Q: What does r²SCAN+rVV10 give for the reaction O-H* + ZnEt2 → O-ZnEt* + C2H6 (first ligand exchange) on hydroxylated wurtzite ZnO(10-10), with 3.0 terminal OH, 3.0 bridging OH and 3.0 H2O per nm² (1.34 nm² cell)?
A: The length of the newly formed Zn-O bond in the product is 2.02 Å.